HSE06 gives Na migration by the interstitial mechanism in HfSiO4 (space group I41/amd) (zircon-type, charge +1) a migration barrier (along [0 0 1]) of 0.17 eV.
r²SCAN predicts that a (100)-oriented Lu2Cu2O5 surface (space group Pna2_1, orthorhombic) (a half layer of O termination above Cu, Lu, a half layer of O, O, 2 O, Lu, Cu, Cu, Lu, 2 O, O, 2 O, Lu, Cu, Cu, Lu, 2 O, O, 2 O, Lu, Cu, Cu, Lu, 2 O and O) has a surface energy of 1.4 J/m².